Simulation summary

According to r2SCAN meta-GGA, VCrRuGa [F-43m] has a N_3d(EF) of V in states/(eV·V atom) of 0.70, a N_3d(EF) of Cr in states/(eV·Cr atom) of 0.73, a N_4d(EF) of Ru in states/(eV·Ru atom) of 0.54, a N_4s(EF) of Ga in states/(eV·Ga atom) of 0.046 and a N_4p(EF) of Ga in states/(eV·Ga atom) of 0.10.
At the r2SCAN meta-GGA level, Ag2ZnAl3 [P4/mmm] shows a N_4d(EF) of Ag in states/(eV·Ag atom) of 0.063, a N_3d(EF) of Zn in states/(eV·Zn atom) of 0.016 and a N_3p(EF) of Al in states/(eV·Al atom) of 0.28.